crystal & symmetry & system & functional & remark & result & expt. \\
\hline
Zr6RuRh & I4/mmm & - & PET-OMat-S (machine-learned potential) & - & VRH shear modulus G 45.46 GPa; VRH-averaged elastic modulus E 120.2 GPa; single-crystal elastic constant C11 174.4 GPa; single-crystal elastic constant C12 100.3 GPa; single-crystal elastic constant C13 80.19 GPa; single-crystal elastic constant C33 152.9 GPa & - \\
monoclinic Mg2Cd2TeSe3 & Cm & - & PET-OMAD-S (machine-learned potential) & - & VRH shear modulus G 12.68 GPa; VRH-averaged elastic modulus E 34.75 GPa; largest normal-mode wavenumber at the simulation cell's Brillouin-zone center 285.7 cm^-1; energy relative to the ordered C2 structure -0.379 meV/atom; Hill-averaged Poisson ratio 0.370; longitudinal wave velocity of the polycrystalline aggregate 3.650 km/s & - \\
tetragonal CsNa2AsSe4 & I-42m & - & PET-OMat-S (machine-learned potential) & - & VRH shear modulus G 7.35 GPa; VRH-averaged elastic modulus E 19.26 GPa; single-crystal elastic constant C11 34.59 GPa; single-crystal elastic constant C12 15.76 GPa; single-crystal elastic constant C13 10.32 GPa; single-crystal elastic constant C33 19.03 GPa & - \\
tetragonal Si & P43212 & - & DFT-PBEsol & - & VRH shear modulus G 60.18 GPa; VRH-averaged elastic modulus E 143.1 GPa; single-crystal elastic constant C11 195.1 GPa; single-crystal elastic constant C12 28.66 GPa; single-crystal elastic constant C13 36.85 GPa & Si (Fd-3m): shear modulus 64 GPa (300 K); Si (phase not stated): Young's modulus 160 GPa (membrane material) \\
tetragonal Hg2GeSiP4 & I-4 & - & DFT-r2SCAN & - & VRH shear modulus G 43.45 GPa; VRH-averaged elastic modulus E 110.4 GPa; single-crystal elastic constant C11 121.1 GPa; single-crystal elastic constant C12 57.96 GPa; single-crystal elastic constant C13 62.58 GPa & - \\
tetragonal Nb4Ge3 & I4/mmm & - & PET-OMat-S (machine-learned potential) & - & VRH shear modulus G 68.93 GPa; VRH-averaged elastic modulus E 179.9 GPa; single-crystal elastic constant C11 231.8 GPa; single-crystal elastic constant C12 105.9 GPa; single-crystal elastic constant C13 101.0 GPa; single-crystal elastic constant C33 315.2 GPa & - \\
wolframite-type GaTaO4 & - & - & MACE-MPA-0+D3(BJ) (machine-learned potential) & - & VRH shear modulus G 85.07 GPa; VRH-averaged elastic modulus E 222.5 GPa; Hill-averaged Poisson ratio 0.308; longitudinal wave velocity of the polycrystalline aggregate 6.166 km/s; transverse sound velocity vt of the polycrystalline aggregate 3.248 km/s; Debye temperature from elastic wave velocities 489.1 K & - \\
Nb2Cr3N5 & P-6m2 & - & PET-OMat-S (machine-learned potential) & - & VRH shear modulus G 162.6 GPa; VRH-averaged elastic modulus E 407.7 GPa; single-crystal elastic constant C11 471.3 GPa; single-crystal elastic constant C12 154.2 GPa; single-crystal elastic constant C13 137.0 GPa; single-crystal elastic constant C33 720.0 GPa & - \\
Ru2NiAl & Fm-3m & - & PET-OMat-S (machine-learned potential) & - & VRH shear modulus G 82.71 GPa; VRH-averaged elastic modulus E 219.2 GPa; single-crystal elastic constant C11 246.5 GPa; single-crystal elastic constant C12 189.9 GPa; single-crystal elastic constant C44 163.2 GPa; Hill-averaged Poisson ratio 0.325 & - \\
HfSb2 & Pnma & - & MACE-MPA-0 (machine-learned potential) & - & VRH shear modulus G 48.88 GPa; VRH-averaged elastic modulus E 125.8 GPa; Hill-averaged Poisson ratio 0.287; longitudinal wave velocity of the polycrystalline aggregate 4.051 km/s; transverse sound velocity vt of the polycrystalline aggregate 2.214 km/s; Debye temperature from elastic wave velocities 256.9 K & - \\
Rh4CuAl3 & R-3m & - & PET-MAD-S 1.6 (machine-learned potential) & - & VRH shear modulus G 102.3 GPa; VRH-averaged elastic modulus E 259.9 GPa; single-crystal elastic constant C11 331.1 GPa; single-crystal elastic constant C12 125.0 GPa; single-crystal elastic constant C13 111.0 GPa; single-crystal elastic constant C33 339.0 GPa & - \\
tetragonal PtCuAl6 & P4/mmm & - & EAM (force field) & - & VRH shear modulus G 43.37 GPa; VRH-averaged elastic modulus E 113.2 GPa; single-crystal elastic constant C11 145.3 GPa; single-crystal elastic constant C12 79.21 GPa; single-crystal elastic constant C13 75.32 GPa; single-crystal elastic constant C33 124.1 GPa & - \\
rhombohedral Ga2SnI6 & R3 & - & SevenNet-0+D3(BJ) (machine-learned potential) & - & VRH shear modulus G 5.64 GPa; VRH-averaged elastic modulus E 14.98 GPa; single-crystal elastic constant C11 25.89 GPa; single-crystal elastic constant C12 10.89 GPa; single-crystal elastic constant C13 9.45 GPa; single-crystal elastic constant C33 19.78 GPa & - \\
tetragonal Pt5Mn & P4/mmm & - & PET-OMat-S (machine-learned potential) & not the ground state & VRH shear modulus G 60.50 GPa; VRH-averaged elastic modulus E 162.9 GPa; single-crystal elastic constant C11 288.2 GPa; single-crystal elastic constant C12 95.04 GPa; single-crystal elastic constant C13 150.5 GPa; single-crystal elastic constant C33 226.7 GPa & - \\
tetragonal Sc4ZrFe5 & P4/mmm & at 6 GPa & PET-OMat-S (machine-learned potential) & - & VRH shear modulus G 50.30 GPa; VRH-averaged elastic modulus E 136.4 GPa; single-crystal elastic constant C11 241.1 GPa; single-crystal elastic constant C12 113.8 GPa; single-crystal elastic constant C13 116.1 GPa; single-crystal elastic constant C33 242.4 GPa & - \\
trigonal MgNi2Zn3Si2 & P3m1 & - & PET-OMat-S (machine-learned potential) & - & VRH shear modulus G 56.40 GPa; VRH-averaged elastic modulus E 143.2 GPa; single-crystal elastic constant C11 222.9 GPa; single-crystal elastic constant C12 95.71 GPa; single-crystal elastic constant C13 47.59 GPa; single-crystal elastic constant C33 142.6 GPa & - \\